DFT results

RPBE on rescaled PBEsol geometries predicts that the open [11-2] step on the (111) surface of NiSi2 (fluorite structure, unreconstructed, terraces terminated by a complete Si-Ni-Si trilayer, single-layer step, from vicinal (597) with terrace width 13.3 Å, third most stable edge termination in PBEsol at mid-range chemical potentials, lowest-coordinated atom 4-fold Ni, Si deficit of 1 per period relative to bulk plus terraces) (remark: the same calculation in r2SCAN+rVV10 missed its lab check) has a ledge energy per edge period with μ at the mean of its pure-element bounds of 945 meV, a step formation energy β per unit length (chemical potentials halfway between the elemental limits) of 141.0 meV/Å, a step formation energy per period in the Ni-rich limit (μ_Ni of pure Ni) of 711 meV and a step formation energy per period in the Si-rich limit (μ_Si of pure Si) of 1180 meV.